First-principles data

Rb3KO2 [C2/m] by HSE06 → theoretical minimum direct band gap 2.91 eV, theoretical SOC-corrected band gap 2.76 eV